Calculated properties

1. O vacancy with 2 N in place of 2 O beside it near the interface of orthorhombic HfO2(100) on amorphous SiO2, 0.3 Å into the orthorhombic HfO2 from interface 1: HISS (remark: one site in one model; includes a wider rearrangement of the stack; the same calculation in HSE06 missed its lab check) ε(+4/+3) above the valence band of orthorhombic-phase HfO2 1.00 eV